First-principles data

r2SCAN run on interstitially incorporated Ir in amorphous Sc2O3, charge state -1, averaged over the lowest-energy site in each cell (remark: this method missed its lab check; a learned potential made the glass) finished: nearest-neighbor distance of Ir = 2.01 Å
r2SCAN+rVV10//rev-vdW-DF2 run on breakdown of RuH2(PF3)4 already adsorbed on Al/Ru-terminated RuAl(110) into RuH2(PF3)3* and PF3* (remark: this method puts whole depositions too far uphill; a pose with a barely broken bond is lower; the slab's lower magnetic state isn't used) finished: reaction energy E_rxn, non-interacting separate adsorbates = -3.04 eV
harmonic transition-state theory on RPBE//rev-vdW-DF2 run on reaction Ru(CH2CHCHCH2)(PhEt)* → Ru(CH2CHCHCH)(PhEt)* + H* on Ru(0001) precovered with 5.0 O per nm², 1.59 nm² cell, PhEt: ethylbenzene (remark: a pose with a barely broken bond is lower; an adsorbed state may be short-lived; may be too fast, as any rise to the separated fragments isn't counted; the reactant is unbound in this method, so this means little) finished: log₁₀ of the forward rate constant kf (s⁻¹) at 200 °C = 8.1, log₁₀ of the forward rate constant kf (s⁻¹) at 300 °C = 9.0, log₁₀ of the forward rate constant kf (s⁻¹) at 400 °C = 9.7
RPBE run on PtSi (space group Pnma), MnP-type structure, axes b < a < c, in tension along [010], other stresses relaxed (remark: in r2SCAN the structure is unstable, or nearly so, even before it's strained) finished: true stress at 1% elongation = 1.39 GPa, true stress at 2.5% elongation = 3.50 GPa, true stress at 5% elongation = 7.03 GPa, true stress at 7.5% elongation = 10.4 GPa, true stress at 10% elongation = 13.3 GPa, true stress at 12.5% elongation = 15.5 GPa